First-principles data

* single Cu adatom at a close-packed Cu(100) step with Ru occupying half of the edge sites in alternation: transition-state theory on PBEsol (remark: the same calculation in r2SCAN+rVV10 missed its lab check on barriers; the added element's arrangement is assumed) adatom jump rate per path on the terrace at 25 °C 57 s⁻¹, adatom jump rate per path on the terrace at 100 °C 8500 s⁻¹, adatom jump rate per path on the terrace at 250 °C 2.6e+06 s⁻¹, adatom jump rate per path on the terrace at 400 °C 6e+07 s⁻¹